DFT results

Q: What does PET-MAD-S 1.6 (machine-learned potential) give for SnSi₄C₅ in I4̄m2, #119?
A: The formation enthalpy is 0.0 eV per atom.